First-principles data

Q: What does r2SCAN+U give for Ba3YMo2O9 (Cm)?
A: The 2p orbital population per O atom (occupied states) is 5.0 and the band center ε_2p − E_VBM of occupied O states is -3.55 eV.

Task: estimate the DFT (r2SCAN) result for Ca2ZnAl6 intermetallic (C2/m).
Answer: Zn NQCC (absolute value) 1.28 MHz and highest Zn NQR frequency 0.367 MHz

Task: estimate the r2SCAN+rVV10 result for C20H20F6PS12 (P1).
Answer: EFG tensor eigenvalue Vzz for P 0.39 ×10²¹ V/m² and EFG asymmetry parameter η at the P site 0.37

Q: What does r2SCAN+rVV10 give for C10H12F2O2S (P21)?
A: The elastic tensor component C46 is 1.0 GPa.

Task: estimate the DFT (r2SCAN) result for La3CoGa5 (P-62m).
Answer: distance between the nearest cobalt and gallium atoms 2.75 Å, shortest Ga–Ga bond length 2.79 Å and distance between the nearest lanthanum and cobalt atoms 2.80 Å

Q: What does DFT (r2SCAN) give for the sodium gold phosphide Na2AuP (Cmcm)?
A: The mean atoms-in-molecules (AIM) charge on Na is 0.82 e, the mean atoms-in-molecules (AIM) charge on Au is -0.57 e and the mean atoms-in-molecules (AIM) charge on P is -1.08 e.

Q: What does r2SCAN+rVV10 give for the francium rubidium arsenide FrRbAs3 (Fmmm)?
A: The 4p orbital population per Rb atom (occupied states) is 6.0, the band center ε_4p − E_VBM of occupied Rb states is -11.93 eV, the 4s orbital population per As atom (occupied states) is 1.7, the band center ε_4s − E_VBM of occupied As states is -10.87 eV, the 4p orbital population per As atom (occupied states) is 3.7 and the band center ε_4p − E_VBM of occupied As states is -2.95 eV.

Task: estimate the DFT (r2SCAN) result for the cesium calcium zinc fluoride Cs4CaZn3F12 (R-3m).
Answer: volume 17 Å^3/atom